[r²SCAN+rVV10] Bi4SnTe7 (space group No. 164): total magnetic moment per atom = 0.00 μB/atom
[r²SCAN] Sr3CaRu2O9 (space group No. 14), (101)-oriented surface: E_surf = 1.17 J/m^2
[r²SCAN+rVV10] cesium hexabromouranate(V) (CsUBr6) (space group No. 148): bulk elastic modulus = 13 GPa
[r²SCAN] elpasolite Cs2NaInF6, (111)-oriented surface: E_surf = 0.41 J/m^2
[r²SCAN] ZnInGaS4 (space group No. 82), (101)-oriented surface (remark: may be polar): E_surf = 0.56 J/m^2
[HSE06, as a correction to r²SCAN+rVV10] ordered Hg0.4Cd0.4Zn0.2Te (space group No. 119), (100)-oriented surface: ionisation energy calculated with HSE06 = 5.36 eV, HSE06 electron affinity = 4.39 eV
[r²SCAN+D4] moncheite (platinum ditelluride): bulk elastic modulus = 53 GPa
[r²SCAN] HfTa2B4 (space group Immm): bulk elastic modulus = 284 GPa
[the study of adsorption in HSE06 (starting from r²SCAN's structures)] Pt3Sb2 (space group No. 72), (010)-oriented surface: hydrogen adsorption energy calculated with the HSE06 hybrid functional = -0.20 eV, HSE06 adsorption energy of CO = -0.799 eV, HSE06 adsorption energy difference E_ads(H) − E_ads(CO) = 0.60 eV
[r²SCAN] Nb5Mo5Si6 (space group No. 8), (51-3)-oriented surface: E_surf = 2.55 J/m^2
[r²SCAN] SrCa2Mg (space group P4mm): modulus of rigidity = 10 GPa, tensile modulus = 26 GPa
[r²SCAN] Cr6CN2 (space group No. 162): largest local moment = 1.93 μB, magnetisation μ_0M = 0.00 T, abs((N_↑ − N_↓)/(N_↑ + N_↓)) at E_F = 0.00 %, energy advantage of parallel spin alignment over the best alternative arrangement = -181 meV per magnetic atom